formula & symmetry & case & theory & mean density of states in a window of roughly ±0.4 eV centred on EF [states/eV per atom] \\
\hline
La9In3O2 & P-3m1 & neutral La vacancy (13-fold site), 28-atom cell & DFT (PBEsol) & 0.998 \\